DFT results

[RPBE] Hf8AlGa3 (P422) (remark: doubtful: it includes the strain energy of another functional's geometry): E_mix (ref. Hf₂Ga and Hf₂Al, both I4/mcm) = -0.019 meV/atom